Computed values

crystal & system & theory & remark & result \\
\hline
a free-standing (101) film of 5 cation layers cut from tetragonal (P42/nmc) HfO2 & indexed on a 3.6 × 3.6 × 5.2 Å cell, with 1 × (O replaced by 2 Cl) on each face per 45 Å² cell & r2SCAN+rVV10 & not checked against measurements & mean bond length in cation layer 1 (counted from the surface, mean of both faces) 2.162 Å; mean bond length in cation layer 2 (counted from the surface, mean of both faces) 2.141 Å; mean bond length in cation layer 3 (counted from the surface, mean of both faces) 2.145 Å \\
a free-standing (101) film of 8 cation layers cut from polar orthorhombic (Pca21) ZrO2 & polar axis c, 1×2 cell, with 1 × (F⁻ added on the positive face and O replaced by F on the negative face) per 74 Å² cell & r2SCAN+rVV10 & not checked against measurements & mean bond length in cation layer 1 (counted from the polarization's positive face) 2.098 Å; mean bond length in cation layer 2 (counted from the polarization's positive face) 2.132 Å; mean bond length in cation layer 3 (counted from the polarization's positive face) 2.132 Å; mean bond length in cation layer 4 (counted from the polarization's positive face) 2.137 Å; mean bond length in cation layer 5 (counted from the polarization's positive face) 2.141 Å; mean bond length in cation layer 6 (counted from the polarization's positive face) 2.146 Å \\
isolated slab with 5 metal-atom layers built from bulk P42/nmc Hf$_{0.5}$Zr$_{0.5}$O$_{2}$ in the (101) orientation & Miller indices referred to a 3.6 × 3.6 × 5.2 Å cell, alternating Hf and Zr planes, under +3% biaxial strain, clean surfaces & r2SCAN+rVV10 & not checked against measurements; it may have no barrier to the lower form; only metastable & mean bond length in cation layer 1 (counted from the polarization's positive face) 2.125 Å; mean bond length in cation layer 2 (counted from the polarization's positive face) 2.135 Å; mean bond length in cation layer 3 (counted from the polarization's positive face) 2.135 Å; mean bond length in cation layer 4 (counted from the polarization's positive face) 2.135 Å; mean bond length in cation layer 5 (counted from the polarization's positive face) 2.119 Å \\